Within HSE06, CdHgTe5Zn3(010) (Cm) (4.4 Å film) is found to have a calculated VBM–CBM gap of 2.77 eV. Within HSE06, AlZn(100) (P4/nmm) (12.7 Å film) is found to have a calculated VBM–CBM gap of 0.00 eV. H6IrNaPb(110) (F-43m) (10.4 Å film) was studied in HISS, where its calculated VBM–CBM gap equals 3.25 eV. Within BEEF-vdW, Ga3Nb5(101) (I4/mcm) (4.5 Å film) is found to have a calculated VBM–CBM gap of 0.00 eV. Measurements on bulk Ga3Nb5 (tetragonal, I4/mcm) find a band gap of 0 eV (a metal, no gap). In2Ga3N3As2 (Cm) was studied in r2SCAN+D3(BJ)-ATM, where its calculated VBM–CBM gap equals 0.00 eV. CdHgS2 (Pna21) was studied in PBEsol, where its calculated VBM–CBM gap equals 0.28 eV. Au6Zn8Ga (R-3) was studied in HSE06, where its calculated VBM–CBM gap equals 0.00 eV. As2Au2BaCa(11-20) (P-3m1) (11.1 Å film) was studied in r2SCAN, where its calculated VBM–CBM gap equals 0.00 eV. Within r2SCAN+SOC, MgNbPt2(110) (P4/mmm) (10.1 Å film) is found to have a calculated VBM–CBM gap of 0.00 eV. Nb3Se8Ta (P-3m1) was studied in r2SCAN, where its calculated VBM–CBM gap equals 0.00 eV. Within HLE16, TlCdSbBr6 (P312) is found to have a calculated VBM–CBM gap of 3.28 eV. A 2D form of I2La2Sn (P-3m1) (3 layers) was studied in LDA (remark: doubtful: the gap is so narrow that the bands may be crossed or inverted), where its calculated VBM–CBM gap equals 0.07 eV. Within PBEsol, Cu2GeNiO5 (C2/m) is found to have a calculated VBM–CBM gap of 0.00 eV. BiLi9Sb2(001) (Immm) (6.9 Å film) was studied in GW (G0W0@r2SCAN), where its calculated VBM–CBM gap equals 1.50 eV. MnRhSb (F-43m) was studied in vdW-DF2, where its calculated VBM–CBM gap equals 0.00 eV. OZn(11-20) (R3m) (6.4 Å film) was studied in r2SCAN, where its calculated VBM–CBM gap equals 1.82 eV. In experiments on bulk OZn (P63mc), the band gap is 3.3 eV (298 K). BaInO6Te(11-20) (P312) (8.2 Å film) was studied in r2SCAN, where its calculated VBM–CBM gap equals 0.00 eV. Within HSE06, CdMgTe5Zn3(11-20) (R3m) (8.8 Å film) is found to have a calculated VBM–CBM gap of 2.67 eV. Within HSE06, Ag2BaS2SeSnTe (P1) is found to have a calculated VBM–CBM gap of 1.44 eV. Within HSE06, Ac2O4Zn (I4/mmm) is found to have a calculated VBM–CBM gap of 2.40 eV. C4HfW3(010) (C2/m) (6.2 Å film) was studied in PBEsol, where its calculated VBM–CBM gap equals 0.00 eV. CaY2Cu (P4/mmm) was studied in LDA, where its calculated VBM–CBM gap equals 0.00 eV. ErOs2Si2(100) (I4/mmm) (4.1 Å film) was studied in r2SCAN (remark: doubtful: the cell isn't fully relaxed), where its calculated VBM–CBM gap equals 0.00 eV. The (11-20) surface of PbSnSSe (R3m) (10.5 Å film) was studied in HSE06 (remark: doubtful: the cells may differ in a second way, such as a distortion that only some of them made, so their differences needn't come from the stated change), where its calculated VBM–CBM gap equals 1.00 eV. Al5TaTi4(110) (P4/mmm) (5.9 Å film) was studied in HISS, where its calculated VBM–CBM gap equals 0.00 eV. TiNb3Ir4Co4 (Imm2) was studied in r2SCAN, where its calculated VBM–CBM gap equals 0.00 eV. Within HSE06, Al4Se2SiSn (I-4) is found to have a calculated VBM–CBM gap of 1.51 eV. Within r2SCAN+rVV10, CoF3Na(100) (Pnma) (8.4 Å film) (remark: not the ground state) is found to have a calculated VBM–CBM gap of 1.58 eV. Within LDA, Ta3V2Ni (Cmmm) is found to have a calculated VBM–CBM gap of 0.00 eV. Within PBEsol, GaAl5SbAs5 (Pmm2) is found to have a calculated VBM–CBM gap of 0.91 eV. Within HSE06, TaZn3 (P-6m2) is found to have a calculated VBM–CBM gap of 0.00 eV. Within r2SCAN, Co6CrGe3Mn2 (C2/m) is found to have a calculated VBM–CBM gap of 0.00 eV.